r2SCAN ΔSCF on r2SCAN+rVV10 geometries predicts that a C atom (in CH3O; bonded to 3 H and O) of the adsorbed product of the step MeOH → OMe* + H* (MeOH dissociates at a bond to H) on clean (100)-oriented TiN surface (coverage 0.86 × 10¹⁴ cm⁻²) (remark: not checked against measurements; the program warned about the relaxation's electronic state; the product may have lower forms) has an initial-state part of the C 1s shift (relative to C bonded to 3 H and O in gaseous MeOH, after adding the adsorbate-free surface's work function) of -0.54 eV. r2SCAN ΔSCF on r2SCAN+rVV10 geometries predicts that a C atom (in C6H18SbSi2Zn; bonded to 3 H and Si; one of 6 alike) of the adsorbed product of the step O-ZnCl* + Sb(SiMe3)3 → O-Zn(Sb(SiMe3)2)* + SiMe3Cl (earlier: ZnCl2 binds at O-H and loses Cl as HCl) on α-cristobalite SiO2(101) with 4.9 single silanols per nm² (coverage 0.61 per nm²) (remark: not checked against measurements; the product may have lower forms) has an initial-state part of the C 1s shift (relative to C bonded to 3 H and Si in gaseous Sb(SiMe3)3) of 0.53 eV. r2SCAN ΔSCF on r2SCAN+rVV10 geometries gives a C atom (bonded to 2 O and C) of intact adsorbed acetic acid on hydroxylated monoclinic HfO2(-111), with 2.3 terminal OH, 2.3 bridging OH and 2.3 H2O per nm² (coverage 0.76 per nm²) (remark: not checked against measurements; at best metastable, as a reacted form is lower) a C 1s chemical shift in the initial-state approximation, referenced to carbon bonded to 2 O and one C in the free AcOH molecule of 0.77 eV.